Calculations on atomic O adsorbed on bare TiN(111), ending in Ti (coverage 1.08 per nm²) with rev-vdW-DF2 yield a shortest bond from adsorbate O to surface Ti of 1.97 Å.